Calculated properties

Compound, Space group, Case, Method, Remark, Result
rhombohedral AuMn2NiSb2, R3m, "(11-20) face, 6.4 Å slab", GGA-PBEsol, -, density of states within about 0.2 eV of the Fermi level 0.520 states/eV per atom; spin polarisation near the Fermi level 5.59 %
cubic Ga3Li, Pm-3m, "(111) face, 7.0 Å slab", GGA-PBE, doubtful, density of states within about 0.2 eV of the Fermi level 0.394 states/eV per atom
rock-salt ScBi, Fm-3m, "(001) surface, 14.9 Å film", GGA-PBEsol, -, density of states within about 0.2 eV of the Fermi level 0.196 states/eV per atom
TaNb2N3, Cm, "(010) surface, 7.3 Å film", r²SCAN, -, density of states within about 0.2 eV of the Fermi level 0.502 states/eV per atom